DFT results

DFT-r2SCAN predicts that the (11-20) surface of GaAl4Sb5 in R3m (8.7 Å film) has an E_surf of 0.6 J m-2.